* Ca3WN3 in P63/m, (0001) surface, 12.5 Å film: DFT-PBEsol density of states within about 0.2 eV of the Fermi level 0.338 states/eV per atom
* Rh₈In in I4/mmm: DFT-HSE06 theoretical band gap 0.00 eV
* Ti₂VMo₂ in R-3m, (0001) slab, t_film = 4.5 Å: DFT-PBEsol surface energy 2.39 J/m2
* Ba₂InGaO₅ in Ima2, Ga-site Cd, sublattice concentration 1/4: DFT-r2SCAN (remark: doubtful: it includes the strain energy of another functional's geometry) substitution energy 4.44 eV
* Ca₂AlO₄ in I4/mmm, neutral interstitial Ca, 35 atoms per supercell, pure elements as reference: mBEEF (remark: doubtful: it includes the strain energy of another functional's geometry) defect formation energy -3.31 eV
* InAl₃P₃Sb in Cm: DFT-r2SCAN volume 23.9 Å³/atom
* SrBi₂SnO₆ in R3, neutral interstitial O, 30-atom supercell: DD-RSH-CAM theoretical widest gap near the Fermi level 4.434 eV, theoretical gap between filled and empty levels 4.434 eV
* ScTe in P63/mmc, Cl substituting for Te (site 2 of 2), 1 in 16: PBEsol+SOC substitution energy 0.46 eV
* MgIr₂In in Fm-3m: DFT-PBEsol density of states within about 0.2 eV of the Fermi level 0.300 states/eV per atom, mean Fermi velocity 8.668 10⁵ m/s
* BaRuIrGe₂ in I-4m2: PBEsol+DMFT largest lasting moment of a d shell in the paramagnet 0.084 μB, largest instantaneous moment of a d shell 1.436 μB, mass enhancement of the quasiparticles 1.078
* Pb₇SnSe₃Te₅ in P1: DFT-r2SCAN theoretical widest gap near the Fermi level 0.469 eV, theoretical gap between filled and empty levels 0.469 eV
* Ba₂P in Fd-3m, (001) slab, t_film = 6.6 Å: DFT-r2SCAN work function 2.27 eV
* V₄AgTe₈ in I-4m2: DFT-HSE06 density of states within about 0.4 eV of the Fermi level 0.246 states/eV per atom, spin polarisation near the Fermi level -18.76 %, largest spin moment on one atom 2.048 μB
* Mo2S2SeTe in Cm, sheet, 1 layer: r2SCAN+D3(BJ) (remark: doubtful) ionization energy 5.87 eV
* CsCuSe₄ in P2₁2₁2₁, neutral Se vacancy defect (next to 2 Cu and 1 Se), 48-atom supercell: HSEsol theoretical widest gap near the Fermi level 1.626 eV, theoretical gap between filled and empty levels 1.626 eV
* MnCoCuNi in Pmmm: DFT-r2SCAN (remark: doubtful) volume 11.7 Å³/atom
* Y₂Sc₂CSn₂ in I4/mmm: MACE-MPA-0 (machine-learned potential) lowest optical phonon at the zone centre (negative if imaginary) 86.07 cm⁻¹
* BaLaNO in R3m, (11-20) slab, t_film = 11.3 Å: DFT-r2SCAN electron affinity 0.95 eV
* MgSc₁₄Hf in P4/mmm, neutral Sc vacancy defect (site 3 of 5), 32-atom supercell: DFT-HSE06 density of states within about 0.4 eV of the Fermi level 1.200 states/eV per atom
* zinc telluride in Pmmn, Zn-site In (site 1 of 2), sublattice concentration 1/12: PBEsol+D3(BJ) (remark: doubtful: it includes the strain energy of another functional's geometry) substitution energy 1.03 eV
* Rb₂WClBr₅ in I4mm: r2SCAN+SOC (remark: doubtful: a missing or small moment may come from starting with too little spin, or none) density of states within about 0.4 eV of the Fermi level 0.657 states/eV per atom
* BaSiSe3 in C2/m, (001) surface, 5.3 Å film: PET-OMAD-S (machine-learned potential) surface energy 0.11 J/m2
* SrO3 in Aea2, (100) surface, 11.7 Å film: HSE12 ionization energy 5.52 eV
* silver(III) oxide in Fdd2, Ag-site Ir, sublattice concentration 1/12: DD-PBE0+SOC theoretical widest gap near the Fermi level 0.450 eV, theoretical gap between filled and empty levels 0.450 eV